At the rev-vdW-DF2//PBE0-D3(BJ) level, the gas-phase reaction SiBrCl3 → SiBrCl2 + Cl (remark: not checked against measurements) shows a ΔHr(T = 298 K) of 428.4 kJ/mol.
At the ωB97M-V//PBE0-D3(BJ) level, the gas-phase reaction B(OEt)3 + H2O → B(OH)(OEt)2 + EtOH (remark: not checked against measurements) shows a 298 K reaction enthalpy of 7.0 kJ/mol, a Gibbs free energy of reaction at 298 K and 1 bar of -3 kJ/mol, a Gibbs free energy of reaction at 500 K and 1 bar of -11 kJ/mol and a Gibbs free energy of reaction at 700 K and 1 bar of -20 kJ/mol.
At the PBE0-D3(BJ) level, the gas-phase reaction Ir(Me-amd)(chd) + H2 → IrH(chd) + HMe-amd (Me-amd: N,N'-dimethylacetamidinato, chd: 1,3-cyclohexadiene) (remark: not checked against measurements) shows a 298 K reaction enthalpy of 135.5 kJ/mol and a ΔS of reaction at T = 298 K and p = 1 bar of 67 J/(mol K).
According to RPBE//PBE0-D3(BJ), the gas-phase reaction CH2CHCHCH2 → CH2CCCH2 + H2 (remark: not checked against measurements) has a ΔHr(T = 298 K) of 172.6 kJ/mol.